Calculated properties

formula	functional	absorption coefficient at 589 nm from direct transitions [per μm]	ideal solar cell efficiency for a 0.5 μm thick absorber with direct absorption only [%]
half-Heusler ErNiSb	r2SCAN shifted to the HSE06 gap	45	3.8